Li6SbN(201) in Cmme, no. 67
functional: r²SCAN+rVV10
VBM depth below vacuum: 3.3 eV

CrBa2S4(001) in Pnma, no. 62
functional: r2SCAN meta-GGA
VBM depth below vacuum: 3.9 eV

orthorhombic perovskite YLaO3(100)
functional: r2SCAN meta-GGA
VBM depth below vacuum: 5.4 eV

HB3O5(100) in P21, no. 4
functional: r2SCAN meta-GGA
VBM depth below vacuum: 8.7 eV

MnSiO3 clinopyroxene(110)
functional: r²SCAN+U
VBM depth below vacuum: 6.1 eV

zinc blende MgTe(110)
functional: r2SCAN meta-GGA
VBM depth below vacuum: 6.1 eV

La2TiO5 in Cmc21, (310) surface
functional: r2SCAN meta-GGA
VBM depth below vacuum: 5.7 eV

In2CdSiAs4(102) in I-42m, no. 121
functional: r²SCAN+rVV10
VBM depth below vacuum: 5.2 eV

InSc2Ba3LiAs2O5(116) in I-4m2, no. 119
functional: r2SCAN meta-GGA
VBM depth below vacuum: 3.1 eV

Al12Ni7Na10O36(001) in C2/m, no. 12
functional: r2SCAN meta-GGA
VBM depth below vacuum: 1.6 eV

AuCs(100) in Fm-3m, no. 225
functional: r2SCAN meta-GGA
VBM depth below vacuum: 4.7 eV
experiment: AuCs (Pm-3m): ionisation energy = 4 eV (photoemission threshold)

Zr3Fe3Mn2Y4Sr4O24(001) in P21/c, no. 14
functional: r2SCAN meta-GGA
VBM depth below vacuum: 5.4 eV